Computed values

| formula | symmetry | case | method | remark | result | experiment |
|---|---|---|---|---|---|---|
| monoclinic CrAs$_{2}$ | C2/m, no. 12 | ε_[001] = +1.5%, uniaxial | PET-OMat-S (machine-learned potential) | - | softest optical mode frequency at q = 0 (negative if unstable) 118.3 1/cm | - |
| tetragonal SnBeSb$_{2}$ | I-42d, no. 122 | - | SCAN | - | formation energy from the elements 0.01 eV per atom | - |
| rhombohedral Ga$_{2}$O$_{3}$ | R-3, no. 148 | - | HSE | - | calculated minimum direct band gap 4.782 eV | Ga2O3 (β, C2/m): smallest direct gap 4.9 eV (ARPES) |
| rhombohedral Cd$_{5}$Mg$_{2}$S$_{7}$ | R3m, no. 160 | - | PBEsol+D3(BJ) | - | formation energy from the elements -0.93 eV per atom | - |
| BaPtAl3 | I4mm | - | HSE | - | calculated electronic band gap 0.00 eV | - |
| tetragonal Rh$_{2}$NiTi$_{3}$ | P4/mmm, no. 123 | - | GGA-PBEsol | - | V/N 14.0 Å3/atom | - |
| Ba2MgSe2I2 | I4/mmm | on the lattice of Ba2MgS2I2 | DD-RSH-CAM+SOC | - | calculated minimum direct band gap 3.464 eV | - |
| orthorhombic Mg$_{2}$Hg$_{2}$S$_{3}$Se | Pmm2, no. 25 | - | GGA-PBEsol | doubtful | total (electronic + ionic) dielectric constant 12.7 | - |
| CaSbO2Cl | P21/m | -2% biaxial strain in the (001) plane | GW (G0W0@HSE06) | - | calculated minimum direct band gap 5.899 eV | - |
| trigonal NbTiGeC | P-3m1, no. 164 | - | r²SCAN | - | formation energy from the elements -0.76 eV per atom | - |
| orthorhombic GaAl$_{2}$Mo$_{3}$Sb$_{3}$ | Fmm2, no. 42 | - | HSE | - | V/N 16.9 Å3/atom | - |
| PoTe3Cl4 | Cm | - | DFT-LDA | doubtful: it relaxed to a cell whose proportions differ from the given one's by over 8% | V/N 27.4 Å3/atom | - |
| tetragonal AgPdY$_{2}$ | P4/mmm, no. 123 | ε$_{biax}$ = +2% in the (110) plane, all other strains zero | PET-OMat-S (machine-learned potential) | - | strain energy E$_{s}$ 9.095 meV per atom; average in-plane stress (tensile positive) 3.010 GPa | - |
| Ti2SnS5Se | P3m1 | - | r2SCAN+SOC | doubtful: it includes the strain energy of another functional's geometry | formation energy from the elements -1.13 eV per atom | - |
| rhombohedral In$_{5}$NP$_{2}$As$_{2}$ | R3m, no. 160 | biaxial ε$_{∥}$ = -0.8%, (0001) plane | GFN1-xTB (tight binding) | without LO-TO splitting | top zone-centre optical mode 445 1/cm | - |
| rhombohedral As$_{2}$SSe$_{2}$ | R-3m, no. 166 | biaxial ε$_{∥}$ = +1.5%, (0001) plane | vdW-DF-cx | doubtful: the gap is so narrow that the bands may be crossed or inverted | calculated electronic band gap 0.08 eV | unstrained As2SSe2 (amorphous): optical gap 1.94 eV |
| cubic SnInNb$_{6}$ | Pm-3, no. 200 | ε_[001] = -2%, uniaxial | optB88-vdW | - | average DOS within approximately ±0.2 eV of the Fermi level 1.435 states/eV per atom | - |
| tetragonal Mg$_{2}$AuBaSi | I4mm, no. 107 | - | MS2 | - | average DOS within approximately ±0.2 eV of the Fermi level 0.389 states/eV per atom | - |
| orthorhombic PdNbGeSi | Pmn2$_{1}$, no. 31 | - | r²SCAN | - | formation energy from the elements -0.26 eV per atom | - |
| trigonal Ta$_{3}$Ti$_{3}$C$_{2}$N$_{4}$ | P3m1, no. 156 | fixed Ti$_{3}$V$_{3}$C$_{2}$N$_{4}$ cell | GGA-PBEsol | - | average DOS within approximately ±0.4 eV of the Fermi level 0.326 states/eV per atom | - |
| tetragonal SnAgAu$_{2}$ | P4/mmm, no. 123 | - | r²SCAN | - | V/N 19.4 Å3/atom | - |
| cubic ZnIrTiY | F-43m, no. 216 | fixed YScIrZn cell | HSE | - | average DOS within approximately ±0.2 eV of the Fermi level 0.375 states/eV per atom; average electron speed at the Fermi level 3.540 10⁵ m/s | - |
| AgCuZnGeTe4 | I-4 | - | HSE12s | - | V/N 29.2 Å3/atom | - |
| rhombohedral CoNiO$_{2}$ | R-3m, no. 166 | fixed PtCoO$_{2}$ cell | CHGNet 0.3.0 (machine-learned potential) | - | softest optical mode frequency at q = 0 (negative if unstable) 102.6 1/cm | - |
| monoclinic CdK$_{2}$BrCl$_{3}$ | Cm, no. 8 | - | LAK | doubtful: it includes the strain energy of another functional's geometry | mixing enthalpy with respect to C2/m K$_{2}$CdBr$_{4}$ and C2/m K$_{2}$CdCl$_{4}$ 6.612 meV per atom | - |
| tetragonal AlAgPtPd | I4/mmm, no. 139 | - | GGA-PBEsol | - | incompressibility 173 GPa | - |
| orthorhombic IrRuY | Imma, no. 74 | - | PET-OMAD-S (machine-learned potential) | - | formation energy from the elements -0.53 eV per atom | - |
| orthorhombic Mo$_{2}$TiWTe$_{8}$ | Pmm2, no. 25 | under an applied pressure of 2 GPa | r2SCAN+rVV10 | - | softest optical mode frequency at q = 0 (negative if unstable) 29.45 1/cm | - |
| tetragonal HgBeGeTe$_{4}$ | I-4, no. 82 | - | HSE | - | calculated electronic band gap 0.86 eV | - |
| hexagonal CuSnP | P-62m, no. 189 | - | HSE | - | V/N 18.1 Å3/atom | - |
| monoclinic AlCd$_{4}$Ir$_{4}$B | C2/m, no. 12 | - | BEEF-vdW | - | formation energy from the elements -0.14 eV per atom | - |
| trigonal Al$_{2}$Ga$_{2}$N$_{3}$Sb | P3m1, no. 156 | under an applied pressure of 5 GPa | GGA-PBEsol | - | V/N 13.8 Å3/atom | - |